First-principles data

## BaGe3Si in I4mm, #107
PBEsol results
remark: without LO-TO splitting
top zone-centre optical mode: 250 cm^-1

## RbGaSbH in P3m1, #156
r²SCAN results
enthalpy of formation: -0.43 eV atom⁻¹

## Ti2Se in P63/mmc, #194, at the lattice parameters of Hf2Se
PBEsol results
electronic density of states near the Fermi level (within about 0.2 eV): 0.822 states/eV per atom

## Nb3Mo3Al2 in Pmm2, #25
PBEsol results
K_0: 204 GPa

## KNa4Br5 in R-3m, #166
r²SCAN results
lowest zone-center optical phonon frequency (negative if imaginary): 39.58 cm^-1

## LaLi4Ag2 in I4/mmm
r²SCAN results
density ρ: 4.687 g cm⁻³
mean nearest-neighbour distance: 2.742 Å
unit cell dimension a: 6.888 Å
unit cell dimension c: 5.710 Å
average nearest-neighbor distance at the 9-coordinate Li site: 2.884 Å

## NaPt2Se3 in R-3m, #166
AK13 results
directionally averaged hole effective mass (harmonic mean): 0.908 mₑ

## Ga4PAs2Sb in I-4
r²SCAN results
enthalpy of formation: -0.39 eV atom⁻¹

## MgGeP2O8 in C2/m, #12, +1% strain applied along the [001] axis
PBEsol results
V/N: 10.6 Å3/atom

## TaNbRu4Co2 in I4/mmm
SevenNet-0 (machine-learned potential) results
enthalpy of formation: -0.13 eV atom⁻¹

## RbYSe2 in R-3m, #166, at the lattice parameters of RbScSe2
LDA (VWN) results
calculated minimum direct energy gap: 2.196 eV

## ZnInPS in R3m
mBJ results
calculated VBM–CBM gap: 2.04 eV

## VRh in P2/m, #10, (001) plane strained biaxially by +2%, remaining dimensions unchanged
PBEsol results
lowest zone-center optical phonon frequency (negative if imaginary): 111.7 cm^-1

## CsZnBiF6 in P312, -0.5% biaxial strain in the (10-10) plane
HSE06 results
calculated minimum direct energy gap: 6.176 eV

## CsRbGa2S4 in C2, #5
r²SCAN results
enthalpy of formation: -1.25 eV atom⁻¹

## Ti2TaVMn in Fmm2, #42
BLYP results
remark: doubtful: it includes the strain energy of another functional's geometry
excess enthalpy over a mechanical mixture of I4/mmm Ti2V2Mn and I4/mmm Ti2Ta2Mn: 23.27 meV per atom

## Be2ZnCdSe4 in Pc, #7
HSE06 results
lowest zone-center optical phonon frequency (negative if imaginary): 54.77 cm^-1

## PtPd2Cd in P4/mmm, #123
vdW-DF3-opt2 results
V/N: 15.9 Å3/atom

## BaSr3Co2Pd2N2 in Fmmm, +0.5% biaxial strain in the (010) plane
PBEsol results
V/N: 20.3 Å3/atom

## NbTi3Sb2P2 in P3m1, #156, +3% strain applied along the [0001] axis
PBEsol results
V/N: 17.8 Å3/atom

## NaCu2Ag3Cl6 in C2, #5
PET-OMat-S (machine-learned potential) results
remark: doubtful: the cell and its end members may not have kept one structure
excess enthalpy over a mechanical mixture of P-4m2 CuAgCl2 and P-4m2 NaAgCl2: -1.697 meV per atom

## TiV2Sb in P42/mmc, #131
r²SCAN results
unit cell dimension a: 5.017 Å
unit cell dimension c: 4.969 Å
density ρ: 7.209 g cm⁻³
mean nearest-neighbour distance: 2.556 Å

## Y2CoGa3 in Cm, #8, at the lattice parameters of Y2CoSn3
r2SCAN+rVV10 results
electronic density of states near the Fermi level (within about 0.2 eV): 0.772 states/eV per atom

## La2HfZrO7 in Cm
r²SCAN results
lowest zone-center optical phonon frequency (negative if imaginary): 80.43 cm^-1
relative permittivity ε_r (electronic contribution, averaged over directions): 3.547
n_∞ (orientational average): 1.883